Simulation summary

α-cristobalite SiO2(101) with 4.9 single silanols per nm², band of the S-H stretch of SH bonded to Hf (one mode per cell) at the reacting site after the step O-HfBr3* + H2S → O-HfBr2(SH)* + HBr (earlier: HfBr4 binds at O-H and loses Br as HBr), 1.6 nm² cell by DFT-PBEsol (remark: not checked against measurements; the product may have lower forms; rough, from few k-points) => IR intensity per cell summed over both in-plane directions 1.0 km/mol